At the r2SCAN+rVV10 level, the (110) chalcopyrite zinc germanium arsenide surface (I-42d, #122) shows an E_surf of 0.85 J m⁻². At the r2SCAN+rVV10 level, the (001) SnCu2CaGeTe4 surface (P1, #1) shows an E_surf of 0.45 J m⁻². At the r2SCAN+rVV10 level, the (331) ordered In0.875Al0.125P surface (F-43m, #216) (remark: may be polar) shows an E_surf of 1.06 J m⁻². According to r2SCAN+rVV10, the (001) InZnCsAs2 surface (P4_2/mmc, #131) (remark: may be polar) has an E_surf of 0.77 J m⁻². At the r2SCAN level, the (20-21) AuAg4Sr surface (P-6m2, #187) shows an E_surf of 0.85 J m⁻². At the r2SCAN level, the (21-30) Ag2Zr surface (P6/mmm, #191) shows an E_surf of 1.59 J m⁻². According to r2SCAN, the (110) Ru3Ba2O9 surface (I23, #197) has an E_surf of 0.93 J m⁻². According to r2SCAN+rVV10, the (100) surface of SnS (P213) has an E_surf of 0.41 J m⁻². At the r2SCAN level, the (11-2) Sr5Ge2N6 surface (C2/c, #15) shows an E_surf of 0.82 J m⁻². According to r2SCAN, the (211) surface of Nd3Au3As4 (I-43d) (remark: may be polar) has an E_surf of 0.88 J m⁻². According to r2SCAN+rVV10, the (10-14) surface of tin thiohypodiphosphate (Sn2P2S6) (R-3, #148) has an E_surf of 0.21 J m⁻². At the r2SCAN level, the (11-1) PtOsZr2Sb2 surface (P2_1/m, #11) shows an E_surf of 1.17 J m⁻². According to r2SCAN+rVV10, the (100) rocksalt tin selenide surface has an E_surf of 0.34 J m⁻². According to r2SCAN+U, the (111) surface of Cs2Ni2Mo3O12 (P213) has an E_surf of 0.57 J m⁻². According to r2SCAN+U, the (21-1) AlMnCaF7 surface (P2/m, #10) has an E_surf of 0.56 J m⁻². According to r2SCAN+rVV10, the (013) PtTe8 surface (Fmmm, #69) has an E_surf of 0.27 J m⁻². According to r2SCAN, the (110) surface of MgAl2S4 (I-4) (remark: perhaps lowered by a distortion) has an E_surf of 0.76 J m⁻². At the r2SCAN level, the (100) BeB2C2 surface (Pbcn, #60) shows an E_surf of 0.92 J m⁻². At the r2SCAN level, the (111) surface of Sc2NbB5 (Pmma) shows an E_surf of 2.78 J m⁻². At the r2SCAN+rVV10 level, the (11-24) ordered In0.5Ga0.5Se surface (P-6m2, #187) shows an E_surf of 0.70 J m⁻². According to r2SCAN, the (100) cubic perovskite TaSrO3 surface (Pm-3m, #221) has an E_surf of 1.17 J m⁻². At the r2SCAN level, the (015) surface of TiTaB2 (Amm2) shows an E_surf of 3.43 J m⁻². According to r2SCAN+rVV10, the (10-14) PbFrAt3 surface (R-3c, #167) has an E_surf of 0.19 J m⁻². According to r2SCAN, the (111) Zn5Au5Ca2 surface (Pmmm, #47) has an E_surf of 1.04 J m⁻². According to r2SCAN+rVV10, the (11-1) Ag2Ti2VO10P surface (P2_1, #4) (remark: perhaps lowered by a distortion) has an E_surf of 0.89 J m⁻². At the r2SCAN level, the (111) Zr4MgN6 surface (C2/m, #12) shows an E_surf of 1.42 J m⁻². According to r2SCAN, the (3-2-12) AlRhSi6 surface (R-3, #148) has an E_surf of 1.35 J m⁻². According to r2SCAN, the (103) surface of GaSi4As (P212121) (remark: may be polar) has an E_surf of 1.23 J m⁻². According to r2SCAN+rVV10, the (1-45) NO2W2F13 surface (P-1, #2) has an E_surf of 0.11 J m⁻². According to r2SCAN, the (103) surface of ditungsten boride (W2B) (I4/mcm, #140) has an E_surf of 3.45 J m⁻². According to r2SCAN+rVV10, the (10-12) surface of MgCd2As2 (P-3m1) has an E_surf of 0.67 J m⁻². According to PBEsol, the (310) MoTi2Hf surface (F-43m, #216) has an E_surf of 2.02 J m⁻².